intermetallic MnFe4Co2Pt in I4/mmm, tetragonal; MACE-MPA-0 (machine-learned potential); C44 141.2 GPa; VRH Poisson's ratio 0.386; longitudinal sound velocity vl (polycrystalline) 4.982 km/s; transverse sound velocity vt of the polycrystalline aggregate 2.144 km/s; Debye temperature from elastic constants 311.3 K
intermetallic Ta4Ir in I4/m, tetragonal; SevenNet-0 (machine-learned potential); C44 35.44 GPa; VRH Poisson's ratio 0.444; longitudinal sound velocity vl (polycrystalline) 3.785 km/s; transverse sound velocity vt of the polycrystalline aggregate 1.200 km/s; Debye temperature from elastic constants 156.7 K